Q: What does rev-vdW-DF2//r2SCAN+rVV10 give for bis(tert-butylimido)bis(dimethylamido)molybdenum adsorbed on a full inhibitor layer of bis(dimethylamino)dimethylsilane (bound by SiMe2(NMe2)2 + H* → SiC4H12N* + C2H7N; 2.1 per nm²), less one molecule per cell, on amorphous SiO2 surface bearing 4.1 OH groups per nm² (1.45 nm² cell) (remark: not checked against measurements; one patch of a glass that a learned potential made; the reference layer relaxed to a lower form; the slab has a lower form)?
A: The molecular adsorption energy (negative if bound) is -0.82 eV.

Q: What does optB88-vdW//r2SCAN+rVV10 give for tetrakis(dimethylamido)hafnium adsorbed on a full inhibitor layer of (dimethylamino)trimethylsilane (bound by SiMe3(NMe2) → SiC5H14N* + ½ H2; 1.9 per nm²), less one molecule per cell, on bare Ru(0001) (1.57 nm² cell) (remark: not checked against measurements)?
A: The molecular adsorption energy (negative if bound) is -1.92 eV.

Q: What does rev-vdW-DF2//r2SCAN+rVV10 give for tetraisopropoxohafnium adsorbed on a full inhibitor layer of acetylacetone (enol) (bound by Hacac → C5H7O2* + ½ H2; 2.7 per nm²), less one molecule per cell, on clean tungsten (110) surface (1.48 nm² cell) (remark: not checked against measurements)?
A: The molecular adsorption energy (negative if bound) is -0.94 eV.